Calculated properties

| Compound | System | Functional | Remark | C_Q (e²qQ/h) of ¹⁷O [MHz] |
|---|---|---|---|---|
| low-density amorphous InGaZnO₄ (5.24 g/cm³) | O atom (bonded to 2 In and 1 Ga; to 2 In, 1 Ga and 1 Zn without the defect; 3.48 Å from the defect) at an O vacancy (charge 0; the missing O was bonded to 1 Ga and 2 Zn; nearest metals Zn at 1.4 Å, Zn at 1.6 Å, Ga at 1.6 Å, Zn at 3.5 Å and Ga at 3.6 Å) | LAK on r²SCAN geometries | such values missed their lab check; a learned potential made the glass | 2.95 |